Crystal; Space group; Method; Result
tetragonal Bi3Sr5F; I4/mcm; r2SCAN with spin–orbit coupling; "spin splitting of the valence band 0.00 meV; linear spin-splitting coefficient for holes 0.00 eV Å; spin splitting Δ_CB 0.00 meV; conduction-band spin-splitting constant α 0.00 eV Å"
Ni7Si3; C2/m; r2SCAN; "unscreened Drude plasma energy 3.84 eV; lowest of the three principal unscreened plasma energies 3.18 eV; lowest plasmon energy ħω_pl 20.79 eV; −Re(ε)/Im(ε) at a wavelength of 633 nm 0.20; solar absorptivity of the opaque material 41 %; T_lum (film thickness 10 nm) 27 %"
beta-niobium oxide phosphate; Pnma; r2SCAN; "mean atoms-in-molecules (AIM) charge on Nb 3.02 e; mean atoms-in-molecules (AIM) charge on P 3.93 e; mean atoms-in-molecules (AIM) charge on O -1.39 e"
ZrPtGe; Pnma; r2SCAN; Fermi-level density of states 0.067 per eV per atom
tetragonal NbTa3Se2; P4mm; r2SCAN+rVV10; "unscreened Drude plasma energy 2.87 eV; lowest of the three principal unscreened plasma energies 2.09 eV; lowest plasmon energy ħω_pl 21.73 eV; −Re(ε)/Im(ε) at a wavelength of 633 nm 0.12; solar absorptivity of the opaque material 45 %; T_lum (film thickness 10 nm) 30 %"
bcc elemental iron; -; r2SCAN; iron 3d density of states at the Fermi energy per eV per iron atom 0.65
tetragonal CrScAsO6; P42nm; r2SCAN+U; avg. spin mag. moment per Cr (own + induced) 2 μ_B
triclinic Be8Rb6O11; P-1; r2SCAN; calculated smallest valence-to-conduction band separation at the same k-point 3.48 eV